- VNi2P3 [Pmc2_1]: r²SCAN bandwidth of hyperbolic dispersion 0.00 eV, chroma √(a*² + b*²) 2, lightness index L* 75, a* 0.00, yellowness (b*) 2.3, minimum plasma energy over polarizations 2.58 eV
- orthorhombic CaZrO3 [Pnma], temperature: 300, mass of: Ca, mass: 144.2: Boltzmann equation in r²SCAN, with Ca's mass set to 144.2 relative coherence contribution to the lattice thermal conductivity at room temperature (BTE, r2SCAN, one element's mass changed) 13.85 %, r2SCAN BTE 4ph share of heat-carrying phonon scattering at room temperature with mass substitution on one element 13.7 %, mean free path Λ_50 at which the normalized cumulative κ_lat reaches 0.5 (r²SCAN BTE, one element's mass modified, T = 300 K) 37.8 nm, r2SCAN phonon thermal conductivity in the a direction at room temperature from Boltzmann transport theory with one element's mass artificially altered 3.44 W/m·K, κ_L along b at room temperature (r2SCAN, phonon BTE, modified mass for one element) 3.72 W/m·K, κ_L along c at room temperature (r2SCAN BTE, mass of one atomic species changed) 3.63 W/m·K
- Sc4Pt2In5 [P2/m], (10-1) surface: r²SCAN work function 4.44 eV
- NiV2Te2O10 [P-1]: r²SCAN+DMFT at 600 K with no U on the anions E(α = 5 μm⁻¹) in DMFT (insulator) 2.5 eV, solar absorptance α_s of a 200 nm thick film (DMFT) 22 %, DMFT-calculated linear absorption coefficient for 633 nm light 0.0 per μm, reflectivity at 633 nm (DMFT) 22 %, E_g (paramagnetic, DMFT optics) 2.1 eV
- orthorhombic perovskite ScCrO3, temperature: 300: Boltzmann equation in r²SCAN+U (remark: without scattering by spins) average lattice thermal conductivity at room temperature (r2SCAN+U) 5.94 W/m·K, lowest directional κ_L at room temperature (r2SCAN+U, phonon BTE) 5.36 W/m·K, ratio of κ_ph along the most conductive direction to that along the least conductive (300 K, Boltzmann equation, r²SCAN+U) 1.24
- Ca2Pt3O8 [R-3m]: r²SCAN ρ 7.67 g/cm3, energy relative to the most stable decomposition products -20 meV per atom, cohesive energy of the solid 4.90 eV atom⁻¹
- Sc5GaTe4 [I4/m], (001) surface: r²SCAN+rVV10 work function 3.51 eV
- Sc2ZnN [P6_3/mmc]: r²SCAN volume 15.8 Å^3/atom
- Hf2S [P6_3/mmc]: r²SCAN, from the Fermi surface average plasma frequency 2.99 eV
- Zr2TcIn [P4/mmm]: r²SCAN phonon contribution to the resistivity at room temperature along the best-conducting axis 31.35 uOhm cm
- La4Rh2Br3 [P-3m1]: r²SCAN+D4 shear modulus G 14 GPa, E-modulus 36 GPa
- Ti4ON [P2/m], (11-1) surface plane: r²SCAN γ_surf 2.14 J m⁻²
- Bi2Se2S [R-3m]: r²SCAN+rVV10 κ_ph,a (300 K, r2SCAN BTE) 3.06 W/m·K, κ_lat,b (300 K, BTE, r2SCAN) 3.06 W/m·K, c-axis κ_lat at room temperature from first-principles Boltzmann transport (r²SCAN) 0.92 W/m·K, phonon mean-free-path at a normalised accumulated thermal conductivity of 0.5 at room temperature (Peierls–Boltzmann equation, r²SCAN) 33.9 nm, Tr(κ_L)/3 of the isotopically pure material at room temperature (BTE, r2SCAN functional) 2.35 W/m·K, four-phonon contribution to the total scattering rate of heat-carrying phonons at room temperature (BTE, r2SCAN) 8.0 %
- SiSeS [Ima2], (011) surface: r²SCAN+rVV10 γ_surf 0.11 J m⁻²
- Mg2ZnSeS2 [Cmc2_1]: r²SCAN volume 22.8 Å^3/atom
- LaZnGa3 [I4mm], (110) surface plane: r²SCAN work function 3.68 eV
- La3YSe6 [R-3]: r²SCAN+rVV10 E_form -2.25 eV atom⁻¹
- Pd3Se2 [R32]: linear response in r²SCAN EPC constant λ 0.25
- Sr3AsP2 [P-62m]: HSE06 volume 29.3 Å^3/atom
- Li2BaSnTe4 [I-42m]: LDA ρ 5.21 g/cm3, energy relative to the most stable decomposition products 33 meV per atom
- K3BAs2 [C2/c]: HSE06 wavenumber of the most intense infrared band (HSE06) 984 cm⁻¹, band strength A of the most intense infrared absorption with the HSE06 hybrid functional 1674 km/mol per formula unit, total IR intensity per unit volume (HSE06) 11.94 km/mol per Å³, fraction of the total IR intensity in the strongest line (HSE06) 74 %, highest zone-centre vibrational wavenumber from HSE06, excluding the LO shift 988 cm⁻¹
- Hf2TiO6 [Pbcn]: r²SCAN E_form -3.65 eV atom⁻¹
- L21 Ni2TaAl, (111) surface plane, treated as non-magnetic: r²SCAN work function 4.62 eV
- La2IrCu [P2_1/m]: r²SCAN principal plasma energy ratio ħω_p,mid/ħω_p,max 0.87, solar absorptance of a flat surface 44 %, daylight transmittance at a film thickness of 10 nm 27 %, −ε_1/ε_2 at 350 nm 0.229, reflectance at 350 nm 52 %, reflectance difference between polarizations at 350 nm 2 points